Crystal	Space group	Functional	Result
Ag10InSn	C2/m	vdW-DF3-opt2	average DOS within approximately ±0.4 eV of the Fermi level 0.277 states/eV per atom
Ta4AlGe	I422	PBEsol	average DOS within approximately ±0.4 eV of the Fermi level 0.620 states/eV per atom
Hf4NbMoC6	C2/m	PBEsol	average DOS within approximately ±0.4 eV of the Fermi level 0.267 states/eV per atom; VRH shear modulus G 207.9 GPa; VRH Young's modulus 499.5 GPa; highest Gamma-point phonon wavenumber of the calculated cell 695.9 cm⁻¹; ν (Hill average) 0.202; polycrystalline longitudinal elastic wave velocity vl 6.916 km/s
Sn4GeSe6	C2/m	AM05	average DOS within approximately ±0.4 eV of the Fermi level 0.405 states/eV per atom
Ta2VN3	Ima2	PBEsol	average DOS within approximately ±0.4 eV of the Fermi level 0.253 states/eV per atom; VRH shear modulus G 182.9 GPa; VRH Young's modulus 458.2 GPa; ν (Hill average) 0.253; polycrystalline longitudinal elastic wave velocity vl 6.788 km/s; transverse acoustic velocity vT in polycrystalline form 3.905 km/s
Te	Fmmm	rev-vdW-DF2	average DOS within approximately ±0.4 eV of the Fermi level 0.698 states/eV per atom
Mg4ZnCd3In4	P-43m	r2SCAN+SOC	average DOS within approximately ±0.4 eV of the Fermi level 0.349 states/eV per atom
ZrNbAl4	P6/mmm	HISS+SOC	average DOS within approximately ±0.4 eV of the Fermi level 0.575 states/eV per atom; highest Gamma-point phonon wavenumber of the calculated cell 412.4 cm⁻¹
SiGe2P4	Fd-3m	optB86b-vdW	average DOS within approximately ±0.4 eV of the Fermi level 0.482 states/eV per atom
Sc3AlN	Pm-3m	rSCAN	average DOS within approximately ±0.4 eV of the Fermi level 0.438 states/eV per atom
NiCu2Ag2	Cm	SCAN	average DOS within approximately ±0.4 eV of the Fermi level 0.513 states/eV per atom
TiNi2Pt2	C2/m	HSE06	average DOS within approximately ±0.4 eV of the Fermi level 0.746 states/eV per atom; VRH shear modulus G 70.21 GPa; VRH Young's modulus 191.1 GPa; highest Gamma-point phonon wavenumber of the calculated cell 224.9 cm⁻¹; formation energy referenced to the I4/m phases of TiNi4 and TiPt4 -73.08 meV/atom; ν (Hill average) 0.361
Ti4MoNi	P4/mmm	HSE06	average DOS within approximately ±0.4 eV of the Fermi level 1.017 states/eV per atom
MoPb2	I4/mcm	WC	average DOS within approximately ±0.4 eV of the Fermi level 0.651 states/eV per atom
Pd6In3Ti2Ga	Cmmm	HSE12s	average DOS within approximately ±0.4 eV of the Fermi level 0.336 states/eV per atom
CaIn2Ge2	C2/m	BEEF-vdW	average DOS within approximately ±0.4 eV of the Fermi level 0.190 states/eV per atom